Q: What does r²SCAN+DMFT at 600 K with a fixed double counting, paramagnetic, with an assumed rate for phonons give for Mg2MnAu3Sb3 (Imm2) (double counting: fixed, bands: r2scan, kelvin: 600) (remark: sensitive to the assumed scattering)?
A: The Seebeck coefficient at 600 K by DMFT is 75 μV/K.